First-principles data

orthorhombic tungsten silicide (W<sub>2</sub>Si) (No. 70), (101) face by r2SCAN meta-GGA => surface energy 2.6 J/m²